Computed values

* ordered inverse spinel zinc orthotitanate, Cu at the Zn position (Cu(Zn)) (6-fold site), 1 in 8: DFT (PBEsol) total spin magnetic moment of the cell 1 μ_B, maximum local spin moment 0.594 μ_B
* brownmillerite-type dicalcium aluminate, Ti at the Ca position (Ti(Ca)), 1 in 8: DFT (PBEsol) total spin magnetic moment of the cell 2 μ_B, maximum local spin moment 1.370 μ_B
* LiBrF4 in I-4, neutral F vacancy, 48-atom cell: DFT-LDA total spin magnetic moment of the cell 1 μ_B, maximum local spin moment 0.421 μ_B
* trigonal In₂Al₆P₅As₃ in P3m1, #156, neutral In monovacancy (V(In)) (next to 4 P), 64-atom cell: PBEsol+SOC (remark: doubtful: the moment doesn't fit the electron count, so bands are partly filled on this k-mesh) total spin magnetic moment of the cell 0.784 μ_B, maximum local spin moment 0.233 μ_B, maximum absolute site-resolved orbital moment m_orb 0.001 μ_B
* AsNbO4 in Pc, Cl substituting for O (site 3 of 4), 1 in 16: optB88-vdW total spin magnetic moment of the cell 1 μ_B, maximum local spin moment 0.653 μ_B
* beta-bismuth niobate, Ir at the Nb position (Ir(Nb)) (site 1 of 2), 1 in 4: DFT-LDA (remark: doubtful: the moment doesn't fit the electron count, so bands are partly filled on this k-mesh) total spin magnetic moment of the cell 0.657 μ_B, maximum local spin moment 0.311 μ_B
* cubic cuprous oxide in Pn-3m, #224, Mo at the Cu position (Mo(Cu)), 1 in 32: DFT (r2SCAN) total spin magnetic moment of the cell 5 μ_B
* monoclinic W₂Mo₂S₅Se₃ in Cm, #8, Sb at the S position (Sb(S)) (site 5 of 5), 10% Sb: DFT-LDA (remark: doubtful: the moment doesn't fit the electron count, so bands are partly filled on this k-mesh) total spin magnetic moment of the cell 0.667 μ_B, maximum local spin moment 0.136 μ_B
* Sr2UCu2S5 in C2/m, neutral Cu vacancy, 30-atom cell: PBEsol+SOC (remark: doubtful: the moment doesn't fit the electron count, so bands are partly filled on this k-mesh) total spin magnetic moment of the cell 3.889 μ_B, maximum local spin moment 1.373 μ_B, maximum absolute site-resolved orbital moment m_orb 1.710 μ_B
* monoclinic MgZnSiO₄ in C2/m, #12, neutral Mg monovacancy (V(Mg)) (site 1 of 2), 28-atom cell: r²SCAN+D3(BJ) total spin magnetic moment of the cell 1.999 μ_B, maximum local spin moment 0.206 μ_B
* Y2MnSnO6 in R3, neutral Sn vacancy, 40-atom cell: DFT (PBEsol) total spin magnetic moment of the cell 16 μ_B, maximum local spin moment 3.964 μ_B
* CaIrO3-type magnesium metasilicate, Re at the Mg position (Re(Mg)), 25% Re: r²SCAN+D3(BJ) total spin magnetic moment of the cell 1 μ_B, maximum local spin moment 0.539 μ_B
* In2STe2 in Cm, neutral In vacancy, 35-atom cell: hybrid DFT (HSE06) total spin magnetic moment of the cell 1 μ_B, maximum local spin moment 0.307 μ_B
* cubic Ba₂MgUO₆ in Fm-3m, #225, F at the O position (F(O)), 1 in 18: vdW-DF2 total spin magnetic moment of the cell 1 μ_B, maximum local spin moment 0.703 μ_B
* monoclinic Na₂ScCrSe₄ in P2/m, #10, neutral Na monovacancy (V(Na)) (site 1 of 2), 32-atom cell: r²SCAN+rVV10 (remark: doubtful: the moment doesn't fit the electron count, so bands are partly filled on this k-mesh) total spin magnetic moment of the cell 11.44 μ_B, maximum local spin moment 3.083 μ_B
* Sn3PtS7Se in Cm, In substituting for Sn (next to 6 S), 1 in 6: DFT (PBEsol) (remark: doubtful) total spin magnetic moment of the cell 0.180 μ_B, maximum local spin moment 0.039 μ_B